Simulation summary

With RPBE at r2SCAN's lattice, we obtain for the yttrium–hydrogen complex (Y_Zr–H_i) in HfZrO4 in Pc (polar orthorhombic phase, alternating Hf and Zr (001) layers, charge state 0, C1 symmetry) a length of the defect's H-O bond of 0.979 angstrom and a H···A distance (A = nearest acceptor faced by the defect H, here O) of 2.035 angstrom.
With DFT-r2SCAN, we obtain for interstitial H next to interstitial O in α-Al2O3 in R-3c (charge -1, C1 symmetry) a defect bond length d_H-O from a single-k-point calculation in the 80-site supercell of 0.999 angstrom, a hydrogen–oxygen contact distance to the closest acceptor in front of the defect's H (supercell of 80 sites, single-k-point sampling) of 1.366 angstrom, an O–Al separation averaged over 3 neighbours of the defect's oxygen atom (80-site supercell, single-k-point sampling) of 1.863 angstrom and a total spin magnetic moment of 0 μB.
Calculations on the silver–hydrogen complex (Ag_Zn–H_i) in zincite (ZnO) (defect charge 0, Cs point symmetry) with PBEsol at r2SCAN's lattice yield a length of the defect's H-O bond of 0.999 angstrom.
Calculations on interstitial H in wurtzite BeO in P63mc (charge +1, C3v symmetry) with RPBE at r2SCAN's lattice yield a length of the defect's H-O bond of 0.964 angstrom and a H···A distance (A = nearest acceptor faced by the defect H, here O) of 2.131 angstrom.
Calculations on the arsenic–hydrogen complex (As_Si–H_i) in low quartz (SiO2) (defect charge 0, C1 point symmetry) with DFT-r2SCAN yield a length of the defect's H-O bond of 0.970 angstrom, a H···A distance (A = nearest acceptor faced by the defect H, here O) of 1.741 angstrom and a total spin magnetic moment of 0 μB.
Calculations on interstitial F next to interstitial H in monoclinic HfO2 in P21/c (charge 0, C1 symmetry) with PBEsol at r2SCAN's lattice yield a length of the defect's H-O bond of 0.990 angstrom, a H···A distance (A = nearest acceptor faced by the defect H, here O) of 1.794 angstrom and a shortest F–Hf bond length at the defect of 2.099 angstrom.
With PBEsol at r2SCAN's lattice, we obtain for the vacancy–hydrogen complex (V_Zn–H_i) in InGaZnO4 in P2/m (row-type Ga/Zn arrangement, net charge: -1, defect symmetry: Cs) a length of the defect's H-O bond of 0.994 angstrom and a H···A distance (A = nearest acceptor faced by the defect H, here O) of 2.29 angstrom.
Calculations on the hydrogen–oxygen complex (H_i–O_i) in beta-Ga2O3 in C2/m (charge state +1, 3-fold coordinated O site, C1 symmetry) with RPBE at r2SCAN's lattice yield a minimum H-O bond distance at the defect in the 80-site cell with one k-point of 1.028 angstrom, a hydrogen–oxygen contact distance to the closest acceptor in front of the defect's H (supercell of 80 sites, single-k-point sampling) of 1.454 angstrom and a bond length r(O–O) in the defect center (80-site supercell, one k point) of 1.436 angstrom.